Computed values

We ran ωB97X-D3(BJ) on gaseous TaEt⁺ (quartet, rearranged, cation of: ethyltantalum) and found that its zero-point energy is 1.712 eV, its lowest harmonic wavenumber is 196 cm-1 and its highest harmonic wavenumber is 3203 cm-1. When Hf in place of one Ti atom in the top plane of the Ti(0001) surface is calculated with BEEF-vdW on rescaled rev-vdW-DF2 geometries (remark: the same calculation in rev-vdW-DF2 missed its lab check on pure metals; magnetic, but relaxed without spin; reference state: magnetic, but relaxed without spin), the segregation energy (from the like site 4.5 Å deep, negative if this site is favored) is -0.09 eV. We ran LDA on a 5-layer stack of BN in Ab Ca Bc Ca Ab stacking (site letters run upward through the stack, cations lowercase and anions uppercase) (remark: not checked against measurements) and found that its spacing between the facing atomic planes of layers 1 and 2 (from the bottom) is 3.228 Å, its spacing between the facing atomic planes of layers 2 and 3 (from the bottom) is 3.229 Å, its spacing between the facing atomic planes of layers 3 and 4 (from the bottom) is 3.229 Å and its spacing between the facing atomic planes of layers 4 and 5 (from the bottom) is 3.228 Å. When O3/Pd(111), clean surface (not dissociated, surface concentration 0.95E14 cm-2) is calculated with r²SCAN+rVV10 (remark: this method missed its lab check; at best metastable, as a reacted form is lower in r2SCAN+rVV10), the adsorption energy (negative if bound) is -2.29 eV. When Au adatom on freestanding monolayer 1T-SnS2 is calculated with rev-vdW-DF2 (remark: depends on the cell's size; such values missed their lab check), the transition level above valence band (0/-1) is 1.60 eV, the transition level below conduction band (0/-1) is -0.11 eV and the transition level relative to the vacuum level (0/-1) is -5.35 eV. When oxygen trapped by the aluminum vacancy in IrAl (#221) (O coordination: 4 Al + 1 Ir, one Ir atom shifted from Ir site to Al site) is calculated with r²SCAN (remark: the real crystal is probably full of vacancies, unlike this ideal one), the shortest O-Al distance is 1.96 Å, the shortest O-Ir distance is 2.09 Å and the distance of O from the nearest ideal Ir site (a vacated one) is 1.18 Å. When wurtzite AlN co-doped with Zn (16.7% of cation sites) and Ta (8.33% of cation sites) (σ = 0, single SQS configuration, Al36Zn8Ta4N48) is calculated with LDA (remark: not checked against measurements), the lattice constant a is 3.140 Å and the lattice constant c is 5.005 Å. When Ti on Hf's site in a stack of monoclinic HfO2(010) between TiN(001) electrodes with 3.7 more O per nm² (interface #2, 10.6 Å from the electrode's outermost atomic layer, in the monoclinic phase of HfO2, CN = 7 (O), 9.4×10¹³/cm²) is calculated with LAK (remark: one site in one model), the charge state at the electrode's Fermi level is 0.00 e, the number of Bader electrons that the electrode gains from the defect is -0.01 and the Bader charge of the Ti atom is 2.40 e. We ran RPBE on rescaled r²SCAN geometries on an unsupported (110) film with a thickness of 0.63 nm, made of RhAl (#221) (3 atomic layers thick, top surface covered by an ordered oxygen overlayer at 8 atoms nm⁻², T = 300 K, current ∥ [001]) (remark: not checked against measurements) and found that its ballistic conductance per width (Fermi level shifted by -0.2 eV) is 6.16 G₀/nm, its ballistic conductance per width (Fermi level shifted by -0.1 eV) is 5.63 G₀/nm, its ballistic conductance per width (Fermi level shifted by +0.1 eV) is 5.59 G₀/nm and its ballistic conductance per width (Fermi level shifted by +0.2 eV) is 5.78 G₀/nm. We ran LDA on anatase TiO2 co-doped with 1 Er substituting for Ti and 1 interstitial H per 8 formula units (space group P1, lowest-energy configuration sampled, fully relaxed at zero pressure, a ≤ b in the parent anatase frame, single domain, strain held fixed, 0 K) (remark: the same calculation in r2SCAN+rVV10 missed its lab check; functionals disagree over twofold along one direction; functionals disagree on whether it's polar; the cell is polar, so this may be a frozen ferroelectric's response) and found that its lowest principal static permittivity is 23.0, its middle principal static permittivity is 35.6 and its highest principal static permittivity is 46.6. When a C atom (bonded to 3 H and C) of intact adsorbed BuNH2 on amorphous HfO2 surface with OH at an areal density of 6.7 nm⁻² (areal coverage of 0.84 per square nanometer) is calculated with PBEsol ΔSCF on r²SCAN+rVV10 geometries (remark: its lab check passed, but had no case like this; one small patch, and a learned potential made the glass), the core-level C 1s binding energy (from the vacuum level of the adsorbate-free surface, calibrated to one measured line) is 289.81 eV. We ran PBEsol with a finer k-mesh on r²SCAN+rVV10 geometries on a shorted ferroelectric capacitor with P4mm PbTiO3(001) meeting the terminal Co plane of CoAl(001) at both interfaces (thickness 17 cation planes, terminated by PbO, CoAl in the CsCl structure strained to match the ferroelectric, abrupt junctions, single-domain state) (remark: the same calculation in HSE06 missed its lab check; sensitive to spin; carriers spilled into the film in r2SCAN+rVV10, so barriers and fields reflect a pinned band edge, not the interface) and found that its electron barrier (interface that the polarization points away from) is 0.55 eV, its electron barrier (interface that the polarization points toward) is -0.11 eV, its hole barrier (interface that the polarization points away from) is 1.13 eV and its hole barrier (interface that the polarization points toward) is 1.79 eV.